Q: What does r2SCAN + T-matrix and Boltzmann transport give for Ge replacing Al in cubic AlSb (charge state +1, free-carrier scattering neglected, defect concentration 1 × 10²⁰ cm⁻³) (remark: this method missed its lab check on dopants that give free carriers; the defect's scattering is probably a little low)?
A: The reduction of the lattice thermal conductivity at 300 K is 33 % and the added thermal resistivity at 300 K is 7.7 m K/kW.

Task: estimate the B2GP-PLYP-D3(BJ)//ωB97X-D3(BJ) result for gaseous ZrOI (name: iodooxozirconium) (remark: not checked against measurements; probably a little low, as the bonds to iodine come out too short).
Answer: vertical electron affinity 1.41 eV and anion vertical detachment energy 1.55 eV

Q: What does rev-vdW-DF2 give for N(CH3)3 on the mixed aluminum/nickel-terminated NiAl (110) surface?
A: The zero-point energy change on adsorption is 0.07 eV, the net Bader charge on the adsorbate is -0.09 e, the work function change on adsorption (one adsorbate per 0.94 nm²) is -1.22 eV and the highest harmonic wavenumber of the adsorbate is 3018 cm-1.

Task: estimate the ωB97M-V//r2SCAN+rVV10 with a CCSD(T) cluster correction result for the reaction Cl* + H* → HCl(g) (recombinative desorption) with one atom from each of two neighbouring top atoms that aren't dimerised (GeH-Cl and GeH-H) on otherwise H-passivated Si(001)-2×1 surface (2.36 nm² simulation cell) (remark: not checked against measurements; the surface rearranged as it relaxed).
Answer: reaction energy (to the separated products) 0.40 eV, reaction energy (to the adsorbed products, before desorption) 0.25 eV and desorption energy of the gaseous product 0.15 eV

Q: What does PBEsol give for interstitial B in diamond-cubic Ge (space group Fd-3m) (in the lowest form on its migration path) (remark: a rival form or path lies close; the same calculation in r2SCAN missed its lab check)?
A: The relaxation volume (charge +1, Fermi level at the valence band top) is 17.9 Å³ and the relaxation volume (charge +1, Fermi level at the conduction band bottom) is 25.0 Å³.

Task: estimate the r2SCAN on HSE06 geometries result for a complex of F replacing O and Ge replacing Si in α-quartz SiO2 (space group P3221) (charge 0, spin 1/2, about C1 symmetry, nucleus: O with 1 Si at 1.60 Å and 1 Ge at 1.75 Å, 1.75 Å from the atom with the most spin).
Answer: quadrupole coupling eQVzz/h of ¹⁷O -5.95 MHz and net spin on the atom (in its Voronoi cell) 0.105 electrons

Task: estimate the CCSD(T)//ωB97X-D3(BJ) result for the gas-phase dissociative ionization e⁻ + ZnCl(OiPr) → Zn(OiPr) + Cl⁺ + 2 e⁻ (remark: not checked against measurements).
Answer: thermochemical threshold energy at 0 K 17.44 eV

Task: estimate the r2SCAN-D4//ωB97X-D3(BJ) result for the F⁻ + TaF2(OH)⁺ ion-pair channel of gas-phase TaF3(OH) under electron impact (remark: not checked against measurements).
Answer: thermochemical threshold energy at 0 K 10.02 eV

Task: estimate the HSE06 result for Os on Zr's site in monoclinic ZrO2 (space group P21/c) (net spin 2 μB at charge +2 and 3 μB at charge +1) (remark: a lower electronic state was found; such values missed their lab check).
Answer: relaxation energy (charge +2, from the geometry of charge +1) 1.18 eV, Huang Rhys factor (charge +2, from the geometry of charge +1) 31, effective phonon energy (charge +2, along the +2/+1 configuration coordinate) 33 meV, relaxation energy (charge +1, from the geometry of charge +2) 1.78 eV, Huang Rhys factor (charge +1, from the geometry of charge +2) 68 and effective phonon energy (charge +1, along the +2/+1 configuration coordinate) 23 meV

Task: estimate the ωB97M-V/SMD//B3LYP-D4 result for the aqueous oxidation of the Ge-Si bond of Ge(SiH3)(OH)2-SiH3 (a cluster model of SiGe) by peracetic acid with HF (3 further explicit waters, etchant at 1 mol/L, its parts already together, multistep oxidation) (remark: this method missed its lab check; ωB97M-V's barriers for Ge and SiGe are far above those from measured etch rates).
Answer: gas-phase electronic part of the Gibbs energy barrier at 25 °C 30.4 kJ/mol, continuum solvation part of the Gibbs energy barrier at 25 °C -11.3 kJ/mol, zero-point part of the Gibbs energy barrier at 25 °C 3.6 kJ/mol, thermal enthalpy part of the Gibbs energy barrier at 25 °C -1.1 kJ/mol and entropic (-TΔS) part of the Gibbs energy barrier at 25 °C 57.2 kJ/mol

Q: What does HSE06 give for a complex of Al replacing Ga and a Ga-site vacancy in wurtzite GaN (charge -1, spin 1, about C1 symmetry, nucleus: Ga with 4 N at 1.92 to 1.96 Å, 1.92 Å from the atom with the most spin, the 3rd highest in isotropic coupling's size of 3 such) (remark: the isotropic part lacks core polarization)?
A: The principal ⁶⁹Ga hyperfine value (smallest in size) is -48.6 MHz, the principal ⁶⁹Ga hyperfine value (middle in size) is -50.2 MHz and the principal ⁶⁹Ga hyperfine value (largest in size) is -50.8 MHz.

Task: estimate the rev-vdW-DF2 result for SiHCl2* → SiHCl* + Cl* on the Si-terminated Mo5Si3(110) surface (remark: not checked against measurements).
Answer: reaction energy (each species adsorbed separately) -0.21 eV

Q: What does HSE06 + Boltzmann transport with a constant relaxation time give for YPd2Ge (space group Pnma) (r2SCAN structure, axes c < b < a) (remark: the same calculation in r2SCAN missed its lab check on Hall coefficients for a constant mean free path; so anisotropic that a polycrystal's value can lie far from the mean)?
A: The ordinary weak-field Hall coefficient at 295 K (negative if electron-like) (field along a) is -14.3 ×10⁻¹⁰ m³/C, the ordinary weak-field Hall coefficient at 295 K (negative if electron-like) (field along b) is 2.68 ×10⁻¹⁰ m³/C, the ordinary weak-field Hall coefficient at 295 K (negative if electron-like) (field along c) is -9.80 ×10⁻¹⁰ m³/C and the ordinary weak-field Hall coefficient at 295 K (negative if electron-like) (averaged over directions) is -7.13 ×10⁻¹⁰ m³/C.

Task: estimate the rev-vdW-DF2 result for the reaction PF3* → PF2* + F* on Si-terminated NiSi2(111) (remark: not checked against measurements).
Answer: reaction energy (each species adsorbed separately) -0.93 eV

Q: What does PBEsol + Landauer transport give for Mn solute at the (10-12)[1-210] STGB in hcp Ru (taking the place of ruthenium atoms, 1.46 solute atoms per square nanometre) (remark: the same calculation in r2SCAN missed its lab check on pure metals' clean boundaries; what a magnetic solute adds depends strongly on the functional; the functionals differ on the solute's moment; may not be converged)?
A: The specific resistance of one spin channel alone (spin up) is 1.07 fΩ m² and the specific resistance of one spin channel alone (spin down) is 1.05 fΩ m².

Q: What does HSE06 on r2SCAN+rVV10 geometries give for the polar Pca2₁ phase of HfO2 doped with N on 3.12% of anion sites and compensated by vacancies on 1.56% of O sites (Pbcm-mediated uniform switching, O displaced through the metal planes, Hf32O61N2 supercell, no external stress)?
A: The theoretical band gap (at the transition state) is 4.17 eV.

Task: estimate the RPBE on rescaled PBEsol geometries result for the close-packed B-type step (triangular microfacet) on the N-terminated (111) surface of TiN (space group Fm-3m) (unreconstructed single-layer step, vicinal (331) surface, terrace width 6.0 Å, most stable edge termination in PBEsol at mid-range chemical potentials, lowest-coordinated atom 3-fold N, deficit of 0.67 N atoms per period relative to bulk plus terraces) (remark: the same calculation in r2SCAN+rVV10 missed its lab check; the unreconstructed terrace may be unstable against steps).
Answer: step formation energy per period (chemical potentials midway between the pure elements' limits) -335 meV, step formation energy per length (chemical potentials midway between the pure elements' limits) -110.7 meV/Å, step formation energy per period (Ti-rich, at pure Ti's chemical potential) -1358 meV and step formation energy per period (N-rich, at pure N's chemical potential) 688 meV

Q: What does rev-vdW-DF2 give for the reaction Mo((CH3)3CNH)N* + H* → MoN* + (CH3)3CNH2* on Mo/N-terminated β-Mo2N(001) (remark: the saddle is only one stage's, and another may be higher; DFT didn't follow the whole path)?
A: The Mo-N distance in the transition state (breaking bond) is 2.21 Å, the N-H distance in the transition state (forming bond) is 1.39 Å, the magnitude of the transition state's imaginary frequency (rigid slab) is 1220 cm-1, the net Bader charge on the adsorbate in the transition state is -0.49 e and the zero-point correction to the forward barrier is 0.03 eV.

Q: What does r2SCAN+rVV10 give for the reaction MoO2Cl2 → MoO2Cl* + Cl* at a full inhibitor layer of 3-hexyne (bound by hexyne → C6H9* + ½ H2; 3.3 per nm²) on clean Mo(110) surface (1.54 nm² periodic slab model) (remark: not checked against measurements)?
A: The reaction energy (from the separated reactants to the adsorbed products) is -2.74 eV.

Q: What does PBE0-D3(BJ)//ωB97X-D3(BJ) give for the gas-phase ion-pair formation e⁻ + Htriaz → (CH3)2CHNNNH⁻ + iPr⁺ + e⁻ (parent molecule: 1,3-diisopropyltriazene) (remark: not checked against measurements)?
A: The thermochemical threshold energy at 0 K is 8.73 eV.

Q: What does HSE06 on r2SCAN geometries give for an In atom (bonded to 4 O and 1 H; to 5 O without the defect; 1.94 Å from the defect) at an O vacancy holding one H (charge +1; as H on metal; the missing O was bonded to 3 In and 1 Zn; nearest metals Zn at 1.9 Å, In at 2.1 Å, In at 2.5 Å, In at 2.6 Å and Zn at 3.5 Å) in a-InGaZnO (In:Ga:Zn = 2:1:1) (remark: such values missed their lab check, which had only other elements; a learned potential made the glass)?
A: The quadrupole coupling C_Q of ¹¹⁵In is 228 MHz.

Q: What does rev-vdW-DF2 give for substitutional In on the Rh site 0.5 Å below the Si-terminated (011) surface of MnP-type RhSi (b < a < c setting, In relaxes off-site) (remark: this method missed its lab check on pure metals)?
A: The substitution energy (In taken from gaseous InH3 minus 3/2 H2, Rh returned to solid Rh) is -0.89 eV.

Q: What does LAK on r2SCAN+rVV10 geometries give for 2H-stacked MoS2 (P63/mmc) in which arsenic substitutes for 1% of the sulfur atoms (impurity density 3.7×10²⁰ cm⁻³) (layered bulk, periodic dopants (q = 0), undoped r2SCAN+rVV10 cell, w/o SOC) (remark: not checked against measurements)?
A: The Fermi level below the valence band edge (undoped host with as many holes in rigid bands) is 0.243 eV and the density of states at the Fermi level (undoped host with as many holes in rigid bands) is 2.3e+21 per eV per cm³.

Task: estimate the ωB97M-V/SMD//B3LYP-D4 result for the third transition state in the aqueous cleavage of the Ge-Cl bond of Ge(OH)3-Cl by OH⁻ (3 further explicit waters, etchant at 1 mol/L, associative path; at this point: Ge-Cl breaks and 2 H transfers).
Answer: Ge-Cl Wiberg bond order (bond to the leaving group) 0.57, intrinsic atomic orbital charge on the central Ge 1.61 e and intrinsic atomic orbital charge on the leaving Cl -0.55 e